1. GaInSb₂ (P3m1, no. 156): PBE formation energy -0.11 eV per atom
2. MnCdSeTe (Cm, no. 8): LDA (remark: doubtful: it includes the strain energy of another functional's geometry) formation energy -0.23 eV per atom
3. WCdMg₂O₆ (Imm2, no. 44): LDA formation energy -2.31 eV per atom
4. Co₂Li (P6₃/mmc, no. 194), spins ferromagnetic: PBE (remark: doubtful: it includes the strain energy of another functional's geometry) formation energy 0.21 eV per atom
5. NiSi (Pmmn, no. 59): PBEsol (remark: doubtful: it includes the strain energy of another functional's geometry) formation energy -0.54 eV per atom; vs experiment: NiSi (Pnma): formation enthalpy -20.6 kcal/mol, or -0.447 eV/atom (298 K)
6. ZrVCu6 (Pmm2): PBE formation energy 0.01 eV per atom
7. MnCrSTe (P3m1, no. 156): PBEsol formation energy -0.22 eV per atom
8. SnP₅, nanosheet: LDA formation energy 0.55 eV per atom
9. orthorhombic OsB₂: WC (remark: doubtful: it includes the strain energy of another functional's geometry) formation energy -0.26 eV per atom
10. FeCoO3 (R-3): PBE+rVV10L (remark: doubtful: it includes the strain energy of another functional's geometry) formation energy -1.18 eV per atom
11. SnCuAg₂ (Pmm2, no. 25): TPSS (remark: doubtful: it includes the strain energy of another functional's geometry) formation energy 0.01 eV per atom
12. GaNiMn₂N (P4/mmm, no. 123): PBEsol formation energy -0.37 eV per atom
13. WVO₅ (Amm2, no. 38): PBEsol formation energy -2.21 eV per atom
14. PbCdSe₂ (P6̄m2, no. 187): MACE-MPA-0 (machine-learned potential) (remark: doubtful: it includes the strain energy of another functional's geometry) formation energy -0.38 eV per atom
15. WSeTe (Pm): PET-MAD-S 1.6 (machine-learned potential) (remark: doubtful: it includes the strain energy of another functional's geometry) formation energy -0.31 eV per atom
16. InTlAs₂ (P4/mmm, no. 123): PET-MAD-S 1.6 (machine-learned potential) formation energy 0.09 eV per atom
17. ZrMgO₃ (P4mm, no. 99): SCAN formation energy -3.11 eV per atom
18. SnGe₄Si (P3m1, no. 156): AM05+SOC (remark: doubtful: it includes the strain energy of another functional's geometry) formation energy 0.07 eV per atom
19. Mn₆Ti₆B (Fd3̄m, no. 227): PBE formation energy -0.18 eV per atom
20. Mg2TiSiO6 (R3): PBEsol formation energy -2.90 eV per atom
21. Ga2SiO5 (Pnnm): PBE formation energy -2.18 eV per atom
22. SnSi₄C₂Ge₃ (R3m, no. 160): vdW-DF (remark: doubtful: it includes the strain energy of another functional's geometry) formation energy 0.40 eV per atom
23. BaSrZrPbO6 (Pmmm): PBE (remark: doubtful: it includes the strain energy of another functional's geometry) formation energy -2.44 eV per atom
24. HgCuAgI₄ (P222, no. 16): SevenNet-l3i5 (machine-learned potential) formation energy -0.37 eV per atom
25. Ru₇Nb₅AlTi (Amm2, no. 38): LDA (remark: doubtful: it includes the strain energy of another functional's geometry) formation energy -0.34 eV per atom
26. InScLa₂O₆ (P4/mmm, no. 123): r2SCAN formation energy -3.12 eV per atom
27. Ga₈N₅P₃ (P3m1, no. 156): rSCAN (remark: doubtful: it includes the strain energy of another functional's geometry) formation energy -0.38 eV per atom
28. Al₇SmEu₂Mg₄ (Immm, no. 71): PBE+U formation energy -0.21 eV per atom
29. ZrHgH₆ (R3̄m, no. 166): PBEsol formation energy 0.05 eV per atom
30. CaMg2Bi2 (P-3m1): PBEsol formation energy -0.57 eV per atom
31. Co₆TaTi (P4/mmm, no. 123): SevenNet-l3i5 (machine-learned potential) formation energy -0.30 eV per atom
32. Mn₂YO₄ (C2/c, no. 15): PBE (remark: not the ground state) formation energy -2.21 eV per atom